DFT results

At the SevenNet-l3i5 (machine-learned potential) level, Cd4As7P (P1) shows a volume of 28 Å³/atom.

At the DFT-r2SCAN level, Mg2Ag3PdZn2 (Fmmm) shows a theoretical band gap of 0.0 eV.

According to DFT (LDA), neutral V_U in UGa3 (#221) (uranium-rich, 32 atoms/cell) has a defect formation energy of 2.3 eV.

At the DFT-r2SCAN level, Y4PtAl3 (#25) shows a lattice constant a of 3.883 Å, a lattice constant b of 4.411 Å and a lattice constant c of 11.29 Å.

At the MACE-MPA-0 (machine-learned potential) level, neutral V_Zr in CuMnZrS4 (#74) (vs. pure elements, 28 atoms/cell) shows a defect formation energy of 5.9 eV.

At the B3LYP level, Al6C3N2 (#166) shows a theoretical gap between filled and empty levels of 1.042 eV.

At the DFT-HSE06 level, Ti4C3Sb (#194) shows a density of states within about 0.4 eV of the Fermi level of 0.302 states/eV per atom.

At the DFT-PBEsol level, neutral v_Zr in ZrVO4 (#12) (vs. pure elements, 36 atoms/cell) (remark: doubtful: two programs disagree under PBEsol) shows a defect formation energy of 6.8 eV.

At the HISS level, a (110)-oriented half-Heusler MgPdSb surface (t_film = 15.5 Å) (remark: doubtful) shows a density of states within about 0.2 eV of the Fermi level of 0.338 states/eV per atom.

According to EAM (force field), a (100)-oriented Co3PdNi3 surface (#107) (t_film = 5.0 Å) has a surface energy of 1.9 J/m2.

At the DFT-PBEsol level, neutral Ga_Si in Pt2GaSi (#11) (vs. pure elements, 32 atoms/cell) shows a defect formation energy of 0.3 eV.

At the DFT-PBEsol level, neutral Fe_Mn in MnFeCoPd (#99) (32-site supercell) shows a density of states within about 0.4 eV of the Fermi level of 1.202 states/eV per atom, a spin polarisation near the Fermi level of 9.50 %, a net spin moment of the cell of 54.29 μB and a largest spin moment on one atom of 2.810 μB.

According to r2SCAN+SOC, neutral H_i in Sc4BiSb2 (#122) (28-site supercell) has a density of states within about 0.4 eV of the Fermi level of 0.879 states/eV per atom.

At the DFT-PBEsol level, Ge_Si in Y2Cr2CSi2 (#12) (1 out of 8) shows a substitution energy of 0.1 eV.

At the DFT-PBEsol level, K2VBr6 (#12) shows a volume of 29 Å³/atom.

At the DFT-PBEsol level, As_Se (site 3 of 3) in a sheet of In8Te2Se3S3 (1 out of 6) (remark: doubtful) shows a work function of 5.4 eV.